According to harmonic transition-state theory on RPBE//rev-vdW-DF2, the bond-breaking step N<sub>2</sub>O* → NO* + nitrogen adatom on molybdenum (110) with a preadsorbed C<sub>6</sub>H<sub>6</sub> density of 1.7 nm⁻² (supercell area of 1.75 nm²) (remark: an adsorbed state may be short-lived; it may split as it lands; the barrier may be too high, as the path starts above the reactants' lowest state; the layer rearranges into a higher form than its reference, and a lower one may exist; a lower path, on which other bonds change too, may exist) has a log10 of the forward rate constant in s⁻¹ (200 °C) of 7.4, a log10 of the forward rate constant in s⁻¹ (300 °C) of 8.5 and a log10 of the forward rate constant in s⁻¹ (400 °C) of 9.2.
According to r2SCAN molecular dynamics, one impact of a neutral 25 eV Ar atom on amorphous SiO2 with 2.1 OSiMe3 and 2.1 OH per nm² (incident along the normal, aimed at a point 0.1 Å from the highest Si atom, on a line that passes 1.55 Å from H 1.8 Å above the top and 1.67 Å from H 1.9 Å above the top, slab at 0 K) (remark: the total energy wasn't well conserved; one trajectory, not a mean; a learned potential made the glass) has a greatest recoil energy of any of the slab's O atoms of 4.78 eV, a greatest recoil energy of any of the slab's Si atoms of 4.92 eV, a greatest recoil energy of any of the slab's H atoms of 1.50 eV and a greatest recoil energy of any of the slab's C atoms of 2.58 eV.
According to GGA-PBEsol, a random distribution of Ta on the Al sublattice of Ru-Al compound RuAl (space group Pm-3m, no. 221) (6% of Al sites, equivalent to 2.8 per 100 total lattice sites) has a typical distance from Ta to the nearest Ta of 4.71 Å, a typical distance from Ta to the nearest Al of 2.97 Å, a typical distance from Ta to the nearest Ru of 2.60 Å, a typical distance from Al to the nearest Al of 2.96 Å, a typical distance from Al to the nearest Ru of 2.57 Å and a typical distance from Ru to the nearest Ru of 2.96 Å.
According to HSE06 at r2SCAN's lattice, the La<sub>Ca</sub>–H<sub>i</sub> complex in alpha-CaF<sub>2</sub> (charge 0, C4v symmetry, local vibrational mode: the 2nd highest of 2, 2-fold degenerate) has a harmonic wavenumber of 964 cm-1.
According to r2SCAN molecular dynamics, a primary In recoil in indium phosphide (InP) (space group F-43m, no. 216) (single 10.9 eV recoil event, 4 P nearest neighbours, 144-atom supercell at 0 K, initial velocity ~3° from [-1-1-1] and 68° from the vector to one of those neighbours, aimed to miss the P atom 4.4 Å ahead by 2.2 Å) (remark: may be off, as a trajectory didn't conserve energy well) has a kinetic energy of the struck atom (at 7.84 fs) of 10.54 eV, a kinetic energy of the struck atom (at 10.51 fs) of 10.34 eV, a kinetic energy of the struck atom (at 15.94 fs) of 9.89 eV, a kinetic energy of the struck atom (at 24.31 fs) of 9.19 eV, a kinetic energy of the struck atom (at 33.02 fs) of 8.41 eV and a kinetic energy of the struck atom (at 51.96 fs) of 6.30 eV.
At the r²SCAN level, a freestanding (111) thin film (t = 3.03 nm) of Os-Al compound OsAl (space group Pm-3m, no. 221) (35-atomic-layer slab with two Al-terminated surfaces) shows a relaxed interlayer spacing (layers 1 and 2 from the top) of 0.776 Å, a relaxed interlayer spacing (layers 2 and 3 from the top) of 0.833 Å and a relaxed interlayer spacing (layers 3 and 4 from the top) of 0.934 Å.
According to optB88-vdW on rev-vdW-DF2 geometries, an ordered monolayer of the thiol C11H22S (R-SH → RS* + ½ H2, R = undec-10-enyl) on Al(111) (clean surface) (coverage 4.84 molecules nm⁻², 1 per surface cell) (remark: this kind of calculation missed its lab check; such changes were mostly too negative; noisy by about 0.05 eV; a thicker slab binds a little more weakly) has a change in work function on coating of -0.59 eV.
At the PBE0-D3(BJ)//ωB97X-D3(BJ) level, the gas-phase ligand exchange PtH(CH3)2Cp + SiH4 → PtH2(CH3)Cp + SiH3CH3 (remark: not checked against measurements) shows a reaction enthalpy at 298 K of -62.8 kJ/mol.